Task: estimate the DFT-r2SCAN result for GaSb (F-43m) with Si on 6.25% of the Sb sites (1.1×10²¹ cm⁻³) (periodic array of neutral dopants, at the undoped r2SCAN+rVV10 lattice, no spin-orbit coupling) (remark: the same calculation in HSE06 missed its lab check).
Answer: BM shift (undoped host, RBA, same hole density p) 0.711 eV, rigid-band m*_opt of the dopant-free host at matched hole concentration 0.348 m₀ and rigid-band unscreened plasma energy of the pristine host at equal hole density 2.09 eV

Q: What does HSE06 on r²SCAN geometries give for CdTe (F-43m) at a substitutional Cl doping level of 4.5×10²⁰ cm⁻³ (Te-site dopant fraction x = 3.12%) (periodically arranged neutral impurities, cell dimensions from r2SCAN+rVV10 for the undoped crystal, no spin-orbit interaction) (remark: this method missed its lab check)?
A: The ΔE_BM (pristine host, rigid-band model, equal electron density) is 1.142 eV, the optical effective mass of the undoped host in the rigid-band approximation at the same electron concentration is 0.342 m₀ and the unscreened Drude plasma frequency of the pure host with equivalent rigid-band electron doping is 1.35 eV.

Q: What does HSE06 on r²SCAN geometries give for InSb (F-43m) at a substitutional Zn doping level of 9.0×10²⁰ cm⁻³ (In-site dopant fraction x = 6.25%) (periodically arranged neutral impurities, cell dimensions from r2SCAN+rVV10 for the undoped crystal, no spin-orbit interaction) (remark: this method missed its lab check)?
A: The BM shift (undoped host, RBA, same hole density p) is 0.608 eV, the rigid-band m*_opt of the dopant-free host at matched hole concentration is 0.393 m₀ and the rigid-band unscreened plasma energy of the pristine host at equal hole density is 1.78 eV.